crystal; symmetry; method; formation energy per atom [eV atom⁻¹]
Rb₂Te₅; C2/m; PET-MAD-S 1.6 (machine-learned potential); -0.68
RbIn2TlSe4; P-6m2; rSCAN; -0.82